DFT results

Formula; Symmetry; System; Functional; Seebeck coefficient at 300 K (doping 1e+18 per cm³) [μV/K]; Seebeck coefficient at 300 K (doping 1e+19 per cm³) [μV/K]; Seebeck coefficient at 300 K (doping 1e+20 per cm³) [μV/K]
YZnF5; C2/c, no. 15; electron carriers; HSE06 + SOC; -422; -230; -77